formula & case & functional & intrinsic atomic orbital partial charge on the central silicon atom [e] & IAO atomic charge on the departing Si atom [e] \\
\hline
third transition state in the aqueous cleavage of the Si-Si bond of Si(OH)3-Si(GeH3)3 (a cluster model of SiGe) by F⁻ & 3 further explicit waters, etchant at 1 mol/L, associative path; at this point: H transfer & ωB97M-V/SMD//B3LYP-D4 & 1.95 & -0.19 \\
the second intermediate in the aqueous cleavage of the Si-Si bond of Si(OH)2-Si on an edge of a ten-atom cage cut from silicon and capped with H, as on a (100) face (a cluster model of silicon) by NH2O⁻ & 3 further explicit waters, etchant at 1 mol/L, associative path; at this point: with the bond broken and a new group on the center & ωB97M-V/SMD//B3LYP-D4 & 1.56 & -0.40 \\